DFT results

Calculations on the gas-phase ion-pair formation e⁻ + SeCl(NH2) → Se(NH2)⁺ + Cl⁻ + e⁻ with PBE0-D3(BJ)//ωB97X-D3(BJ) (remark: not checked against measurements) yield a thermochemical reaction threshold ΔE(0 K) of 7.67 eV. Calculations on the gas-phase dissociative electron attachment e⁻ + HMe-amd → CH3NC(CH3)NH + CH3⁻ (parent molecule: N,N'-dimethylacetamidine) with r2SCAN-D4//ωB97X-D3(BJ) (remark: not checked against measurements) yield a thermochemical reaction threshold ΔE(0 K) of 3.14 eV. Calculations on the gas-phase dissociative electron attachment e⁻ + MgH(tBu) → Mg(tBu) + H⁻ with CCSD(T)//ωB97X-D3(BJ) (remark: not checked against measurements) yield a thermochemical reaction threshold ΔE(0 K) of 2.15 eV. With ωB97M-V//ωB97X-D3(BJ), we obtain for the polar dissociation of an isolated GaH(OH)₂ molecule to Ga(OH)₂⁺ and H⁻ by electron impact (remark: not checked against measurements) a thermochemical reaction threshold ΔE(0 K) of 10.38 eV. With ωB97M-V//ωB97X-D3(BJ), we obtain for the gas-phase dissociative ionization e⁻ + BMe(AsH3) → BMe + AsH3⁺ + 2 e⁻ (remark: not checked against measurements; a ground state's spin is unsure) a thermochemical reaction threshold ΔE(0 K) of 9.73 eV. Calculations on the gas-phase ion-pair formation e⁻ + ZnEt(OH) → ZnEt⁺ + OH⁻ + e⁻ with PBE0-D3(BJ)//ωB97X-D3(BJ) (remark: not checked against measurements) yield a thermochemical reaction threshold ΔE(0 K) of 9.56 eV. Calculations on the gas-phase dissociative ionization e⁻ + InMe3(OMe2) → InMe3⁺ + Me2O + 2 e⁻ with ωB97M-V//ωB97X-D3(BJ) (remark: not checked against measurements) yield a thermochemical reaction threshold ΔE(0 K) of 8.60 eV. Calculations on gas-phase ion-pair production with cation rearrangement (e⁻ + SnOI₂ → SnI₂⁺ + O⁻ + e⁻) with CCSD(T)//ωB97X-D3(BJ) (remark: not checked against measurements) yield a thermochemical reaction threshold ΔE(0 K) of 10.03 eV.